Computed values

We ran r²SCAN on ordered In0.5Ga0.5P (R3m) (R3m ordered phase, 38% dissimilar pairs) and found that its energy per atom referenced to the R3m-ordered phase with 25% unlike pairs is 0.521 meV per atom. We ran Stillinger-Weber (force field) on ordered CdS0.5Te0.5 (R3m) (R3m ordered phase, 12% dissimilar pairs) and found that its energy per atom referenced to the R3m-ordered phase with 25% unlike pairs is -0.100 meV per atom.